formula & symmetry & functional & bulk modulus [GPa] \\
\hline
CsRbC₂O₄ & Pnma, No. 62 & r2SCAN+rVV10 & 33 \\